First-principles data

Task: estimate the DFT-r2SCAN result for Ca2AlCrF10 (P-1, No. 2) (at 3 GPa).
Answer: total magnetic moment per atom 0.2 μB per atom

Q: What does PET-OMat-S (machine-learned potential) give for MgS2 (Pa-3, No. 205)?
A: The atomic volume is 19 Å³ per atom.